Calculated properties

Q: What does rVV10 give for a sheet of rhombohedral Hf3S2SeTe3 (R3) (2-layer-thick film)?
A: The density of states within about 0.2 eV of the Fermi level is 0.222 states/eV per atom.

Q: What does hybrid DFT (HSE06) give for monoclinic CoIr3Ru (C2/m)?
A: The magnetic moment is 0.5 μB per atom.

Task: estimate the HSEsol result for orthorhombic CdO2Rb2 (Pbcn).
Answer: calculated smallest direct gap 2.615 eV

Q: What does DFT (r2SCAN) give for tetragonal FeNiSn2V2 (I-42d)?
A: The hole mass (harmonic mean over directions) is 1.255 m_e, the shear modulus (Hill average) is 59.78 GPa, the Young's modulus (Hill average) is 159.2 GPa, the elastic constant C11 is 269.4 GPa and the elastic constant C12 is 100.8 GPa.

Task: estimate the SCAN+rVV10 result for an Ag(V) center in cubic Ir3V (Pm-3m) (1 in every 8 substituted).
Answer: density of states within about 0.4 eV of the Fermi level 0.639 states/eV per atom

Q: What does BEEF-vdW give for a Hf(Zr) center in tetragonal Ge2MoZr2 (P4/mbm) (1 in every 12 substituted)?
A: The density of states within about 0.4 eV of the Fermi level is 0.393 states/eV per atom.

Task: estimate the DFT (PBEsol) result for a (10-10) film of As2NiTi6 (approximately 12 Å thick, indexed in the ordered unit cell, with Nb on the outermost Ti sites).
Answer: mean distance to the nearest neighbour 2.526 Å, height between the outermost atoms 10.29 Å and distance from a replaced site to the nearest atom of the rest of the film 2.612 Å

Q: What does hybrid DFT (HSE06) give for the (100) surface of MgPtIn (I4mm) (8.7 Å film)?
A: The work function is 3.8 eV.

Task: estimate the optB86b-vdW result for the (100) surface of NbRu5 (Cmmm) (3.8 Å film).
Answer: work function 4.6 eV

Task: estimate the r2SCAN+SOC result for a Bi(Ge) center in L12 GeNi3 (Pm-3m) (1 in every 8 substituted).
Answer: substitution energy 2.4 eV

Task: estimate the DFT (r2SCAN) result for a neutral He(i) center in hexagonal NaO (P6_3/mmc) (32-atom supercell).
Answer: largest shift of a host atom 0.065 Å

Q: What does SevenNet-0 (machine-learned potential) give for a Nb(Al) center in 2H-AgAlO2 (1 in every 8 substituted) (remark: doubtful)?
A: The substitution energy is 2.0 eV.

Task: estimate the DFT (r2SCAN) result for B substituting for C (site 1 of 2) in Hf4C3Sb (P63/mmc) (1 in 18) (remark: doubtful).
Answer: density of states within about 0.4 eV of the Fermi level 0.317 states/eV per atom

Q: What does DFT-LDA give for a neutral V(Ni) center (site 4 of 4) in orthorhombic Al6CoNi4Rh (Pmm2) (24-atom supercell) (remark: doubtful)?
A: The net spin moment of the cell is 0.019 μB.

Q: What does DFT-LDA give for Ru substituting for Si in Si2N2O (Cmc21) (6.25% Ru) (remark: doubtful)?
A: The calculated widest gap near the Fermi level is 1.680 eV.

Task: estimate the HISS result for a (010) film of Co6HfZn5 (roughly 12 Å in thickness, a {110} face of the cubic parent, outermost zinc substituted with indium) (remark: doubtful).
Answer: spin polarisation near the Fermi level -4.64 % and largest spin moment on one atom 1.881 μB

Task: estimate the HSE12s result for a (0001) slab of rhombohedral Ge4Ti6Zr (R-3m) (7.0 Å thick).
Answer: work function 4.6 eV

Q: What does PBEsol+DMFT give for a neutral V(Li) center in triclinic LiMnNaS2 (P1) (30-atom supercell)?
A: The largest lasting moment of a d shell in the paramagnet is 4.694 μB and the largest instantaneous moment of a d shell is 4.729 μB.

Task: estimate the MS-B86bl result for tetragonal CuPd6Pt (P4/mmm).
Answer: density of states within about 0.4 eV of the Fermi level 1.414 states/eV per atom

Task: estimate the GAM result for a (110) slab of monoclinic S2Sb6Te7 (C2/m) (8.2 Å thick).
Answer: calculated smallest direct gap 0.671 eV

Task: estimate the HSEsol result for a (001) film of CsNaZnS2 (about 8 Å thick (on the ordered crystal's own axes)).
Answer: calculated band gap 3.0 eV

Task: estimate the SCAN+rVV10 result for Hf substituting for Y (next to 2 C and 1 N) in Y8C3N (R-3m) (3.12% Hf).
Answer: density of states within about 0.4 eV of the Fermi level 0.696 states/eV per atom

Q: What does DFT-LDA give for a sheet of WMoS3Se (remark: doubtful)?
A: The electron affinity is 4.2 eV.

Task: estimate the DFT-LDA result for a neutral V(I) center in paraelectric ISSb (supercell size: 24 atoms, reference: pure elements) (remark: doubtful: it includes the strain energy of another functional's geometry).
Answer: formation energy 2.3 eV

Task: estimate the hybrid DFT (HSE06) result for a Ru(Hf) center (15-fold site) in orthorhombic AlHf3N (Cmcm) (1 in every 18 substituted).
Answer: substitution energy 1.5 eV

Q: What does mBEEF give for a Ca(V) center in spinel MgO4V2 (Fd-3m) (12.5% Ca substitution) (remark: not the ground state; doubtful: the cells may differ in a second way, such as a distortion that only some of them made, so their differences needn't come from the stated change)?
A: The density of states within about 0.4 eV of the Fermi level is 0.299 states/eV per atom.

Task: estimate the optB88-vdW result for Ni substituting for Al in Al2SiS (I-42d) (1 in 32).
Answer: calculated gap between filled and empty levels 0.108 eV

Q: What does DFT-LDA give for tetragonal BaBiCa2PbSSb (I4mm)?
A: The electron effective mass is 0.28 electron masses.

Task: estimate the SCAN+rVV10 result for a neutral K vacancy in KNaHgTe2 (I-4m2) (25-atom cell).
Answer: calculated widest gap near the Fermi level 0.409 eV and calculated gap between filled and empty levels 0.000 eV

Q: What does hybrid DFT (HSE06) give for tetragonal MoTa4 (I4/m)?
A: The density of states within about 0.2 eV of the Fermi level is 0.808 states/eV per atom.

Q: What does DFT (PBEsol) give for a (001) slab of orthorhombic Ag2O4Se (Fddd) (9.4 Å thick)?
A: The electron affinity is 5.7 eV.

Q: What does DFT (r2SCAN) give for a neutral V(Hg) center in tetragonal CdHg2S3 (I-4m2) (30-atom supercell)?
A: The mean outward shift of the defect site's first shell of neighbours is -0.153 Å and the largest shift of a host atom is 0.163 Å.